Simulation summary

Compound, Space group, System, Theory, Result, measured
GaSb, -, -, DFT (LDA), lattice constant a 6.058 Å; density 5.721 g/cm³; mean distance to the nearest neighbour 2.623 Å; mean distance from Sb to its 4 nearest neighbours 2.623 Å, "a = 6.12 Å (zincblende, 293 K), density 5.619 g/cm³ (sphalerite)"
rock-salt LuS, Fm-3m, -, DFT-PBE, lattice constant a 5.384 Å; density 8.812 g/cm³; mean distance to the nearest neighbour 2.692 Å; mean distance from Lu to its 6 nearest neighbours 2.692 Å, a = 5.323 Å (cubic)
B32 LiAl, -, -, DFT-r2SCAN, lattice constant a 6.329 Å, "a = 6.37 Å (δ, cubic)"
YSc2AlN4, "R3m, rhombohedral", -, DFT-PBEsol, lattice constant a 3.175 Å; lattice constant c 30.86 Å, -
GaP, "P3m1, trigonal", -, DFT-PBEsol, lattice constant a 3.832 Å; lattice constant c 6.310 Å, -
ordered Ge0.5Si0.5O2, "Pmn2_1, orthorhombic", -, DFT-PBEsol, lattice constant a 2.795 Å; lattice constant b 8.672 Å; lattice constant c 4.313 Å; density 5.234 g/cm³; mean distance to the nearest neighbour 1.821 Å; shortest distance between two atoms 1.798 Å, -
Pd, -, "substitutional Cu impurity (Cu_Pd), site fraction 1/27", DFT-PBEsol, lattice constant a 3.864 Å; mean distance from the doped site to its 12 nearest neighbours 2.707 Å; change in volume per atom -0.681 %, -
Ir2PtCuAl4, "Pm, monoclinic", -, DFT-PBE, lattice constant a 5.379 Å; lattice constant b 2.897 Å; lattice constant c 7.741 Å, -
Hf2ZrS3Se3, "P3m1, trigonal", "substitutional Cl on the S site (Cl_S) (site 3 of 3), site fraction 1/12", rev-vdW-DF2, lattice constant a 3.682 Å; lattice constant c 18.03 Å; mean distance from the doped site to its 3 nearest neighbours 2.677 Å; change in volume per atom -0.122 %, -
ordered Ge0.25Si0.75O2, "C2/m, monoclinic", "substitutional Al on the Si site (Al_Si) (site 2 of 2), dopant: Al, 16.7%", DFT-PBEsol, lattice constant a 8.555 Å; lattice constant b 5.500 Å; lattice constant c 4.280 Å; mean distance from the doped site to its 6 nearest neighbours 1.872 Å; change in volume per atom 1.854 %, -
LiFeP, P4/nmm, "Cu substituting for Fe, 1 in 8", DFT-PBEsol, lattice constant a 3.665 Å; lattice constant c 5.875 Å; mean distance from the doped site to its 4 nearest neighbours 2.310 Å; change in volume per atom 0.416 %, -
MnO, "R-3m, rhombohedral", "substitutional F on the O site (F_O), +4.5% biaxial strain in the (0001) plane, 1/16 doping", DFT-PBE, lattice constant a 3.327 Å; lattice constant c 7.165 Å; mean distance from the doped site to its 6 nearest neighbours 2.381 Å; change in volume per atom 0.811 %, -
WMoSSe3, "P3m1, trigonal", "substitutional I on the Se site (I_Se) (site 2 of 3), site fraction 1/12", PBE+D3(BJ), lattice constant a 3.252 Å; lattice constant c 12.71 Å; mean distance from the doped site to its 3 nearest neighbours 2.779 Å; change in volume per atom 1.276 %, -
GeSe2, "Fdd2, orthorhombic", -, DFT (LDA), lattice constant a 12.25 Å; lattice constant b 23.23 Å; lattice constant c 6.880 Å; density 4.694 g/cm³; mean distance to the nearest neighbour 2.357 Å; mean distance from Ge to its 4 nearest neighbours 2.363 Å, GeSe2 (orthorhombic): density 4.345 g/cm³
Nb8As3P5, Cm, -, DFT-r2SCAN, lattice constant a 12.05 Å; lattice constant b 3.376 Å; lattice constant c 13.57 Å, -
2H-SnS2, -, "substitutional Hf on the Sn site (Hf_Sn), -2.4% biaxial strain in the (0001) plane, 1/9 doping", PBE+D3(BJ), lattice constant a 3.579 Å; lattice constant c 5.911 Å; mean distance from the doped site to its 6 nearest neighbours 2.551 Å; change in volume per atom 0.208 %, -
cubic Laves phase ThIr2, -, "substitutional Ta on the Th site (Ta_Th), site fraction 1/8", DFT-r2SCAN, lattice constant a 7.634 Å; mean distance from the doped site to its 16 nearest neighbours 3.121 Å; change in volume per atom -1.569 %, -
ordered CdTe0.75Se0.25, "P-43m, cubic", "substitutional P on the Se site (P_Se), site fraction 1/4", DFT-PBEsol, lattice constant a 6.368 Å; mean distance from the doped site to its 4 nearest neighbours 2.494 Å; change in volume per atom -1.095 %, -
Sn4As3, R-3m, -, DFT-PBEsol, lattice constant a 4.084 Å; lattice constant c 35.86 Å; density 6.728 g/cm³; mean distance to the nearest neighbour 2.802 Å; shortest distance between two atoms 2.763 Å, "a = 4.09, c = 36.06 Å (laitakarite type)"
CoCu, "P6_3/mmc, hexagonal", "substitutional Pd on the Cu site (Pd_Cu), site fraction 1/18", DFT-PBEsol, lattice constant a 2.465 Å; lattice constant c 8.343 Å; mean distance from the doped site to its 12 nearest neighbours 2.526 Å; change in volume per atom 1.121 %, -
WNbO4, P-421m, -, DFT-PBE, lattice constant a 4.968 Å; lattice constant c 5.705 Å; density 8.038 g/cm³; mean distance to the nearest neighbour 2.013 Å; mean distance from Nb to its 6 nearest neighbours 2.091 Å, -
In6As3SbP2, "P31m, trigonal", -, DFT-PBEsol, lattice constant a 7.436 Å; lattice constant c 7.054 Å; density 5.395 g/cm³; mean distance to the nearest neighbour 2.602 Å; shortest distance between two atoms 2.550 Å, -
SiSe2, "C2/c, monoclinic", "substitutional S on the Se site (S_Se), site fraction 1/24", rev-vdW-DF2, lattice constant a 11.12 Å; lattice constant b 5.949 Å; lattice constant c 5.881 Å; mean distance from the doped site to its 2 nearest neighbours 2.161 Å; change in volume per atom -0.538 %, -
Y2TaNbO8, C2, "Ba substituting for Y (site 1 of 2), 1 in 4", DFT-PBEsol, lattice constant a 7.117 Å; lattice constant b 11.11 Å; lattice constant c 5.102 Å; mean distance from the doped site to its 8 nearest neighbours 2.577 Å; change in volume per atom 5.879 %, -